According to LDA, Rh2As2SeS (space group Pm) (remark: doubtful: it includes the strain energy of another functional's geometry) has an energy relative to the composition-weighted average of RhAsS and RhAsSe in their Pmn21 forms of 11.49 meV atom⁻¹.